Calculations on the (Fe(Ga)–V(N)) defect complex in wurtzite gallium(III) nitride in P63mc, no. 186 (charge +3, spin 5/2, about C3v symmetry, nucleus: Ga with 4 N at 1.93 to 1.95 Å, 5.0 Å from the atom with the most spin, mean of 3 alike) with PBEsol on HSE06 geometries (remark: the isotropic part lacks core polarization) yield an isotropic ⁶⁹Ga hyperfine coupling a of 0.69 MHz and an axial ⁶⁹Ga hyperfine coupling b (A∥ = a + 2b) of 0.14 MHz.

With r²SCAN on HSE06 geometries, we obtain for As(O) in β-gallia in C2/m, no. 12 (charge 0, spin 1/2, on the O site with 3 Ga at a mean 1.91 Å, about Cs symmetry, nucleus: Ga with 6 O at 1.94 to 2.09 Å, 4.46 Å from the atom with the most spin, mean of 2 alike) (remark: this charge is never the stable one; the isotropic part lacks core polarization; in a test radical the isotropic part was over 25% off the all-electron value) an isotropic ⁶⁹Ga hyperfine coupling a of 29.1 MHz and an axial ⁶⁹Ga hyperfine coupling b (A∥ = a + 2b) of 2.30 MHz.

With PBEsol on HSE06 geometries, we obtain for the (Sn(Ga)–F(i)) defect complex in monoclinic IGZO in P2/m, no. 10 (Ga and Zn ordered in rows, charge +1, spin 1/2, about Cs symmetry, nucleus: Ga with 5 O at 1.90 to 2.01 Å, 2.01 Å from the atom with the most spin) (remark: the isotropic part lacks core polarization) an isotropic ⁶⁹Ga hyperfine coupling a of -78.6 MHz and an axial ⁶⁹Ga hyperfine coupling b (A∥ = a + 2b) of -1.07 MHz.

Calculations on P(Ga) in zinc-blende gallium(III) arsenide (charge +1, spin 1/2, about C3v symmetry, nucleus: Ga with 4 As at 2.44 to 2.49 Å, 2.49 Å from the atom with the most spin, mean of 3 alike) with PBEsol on HSE06 geometries (remark: rough, as it's sensitive to the k-mesh; the isotropic part lacks core polarization) yield an isotropic ⁶⁹Ga hyperfine coupling a of -11.6 MHz and an axial ⁶⁹Ga hyperfine coupling b (A∥ = a + 2b) of 0.38 MHz.